{"formula": "intermediate of the gas-phase silylation Pt(CH3)2(cod) + Si2Cl6 → Pt(SiCl3)(CH3)(cod) + SiCl3CH3", "case": "singlet, whose only reacting bonds are the old Pt-C and the new Pt-Si; cod: 1,5-cyclooctadiene", "xc": "ωB97X-D3(BJ)", "scissile Pt–C bond distance [angstrom]": 2.10, "Mayer bond order of the Pt–C bond broken in the reaction": 1.13, "length of the silicon–silicon bond that breaks during the reaction [angstrom]": 3.32, "Mayer bond order of the Si-Si bond cleaved in the reaction": 0.08, "distance between the Pt and Si atoms that become bonded in the reaction [angstrom]": 2.30, "Mayer bond order (MBO) of the Pt–Si bond created during the reaction": 0.85}
{"formula": "reactant complex of the gas-phase insertion Pt(MeCp)(CH3)3 + SiHCl → Pt(SiHClCH3)(MeCp)(CH3)2", "case": "singlet", "xc": "ωB97X-D3(BJ)", "scissile Pt–C bond distance [angstrom]": 2.07, "Mayer bond order of the Pt–C bond broken in the reaction": 0.93, "distance between the Pt and Si atoms that become bonded in the reaction [angstrom]": 2.95, "Mayer bond order (MBO) of the Pt–Si bond created during the reaction": 0.21, "distance between the Si and C atoms that become bonded in the reaction [angstrom]": 2.88, "Mayer bond order (MBO) of the Si–C bond created during the reaction": 0.08}
{"formula": "gas-phase protolysis Pt(CH3O)(CH3)(cod) + CH3OH → Pt(CH3O)2(cod) + CH4", "case": "cod: 1,5-cyclooctadiene", "xc": "ωB97X-D3(BJ)", "d(Pt-C) for the reacting bond of reactant 1 [angstrom]": 2.04, "MBO of the reacting Pt–C bond in reactant 1": 0.94, "Pt Hirshfeld charge (first reactant) [e]": 0.44, "internuclear distance of the reacting H–O bond in the second reactant [angstrom]": 0.96, "MBO(H–O) for the reacting bond in the second reactant": 0.98}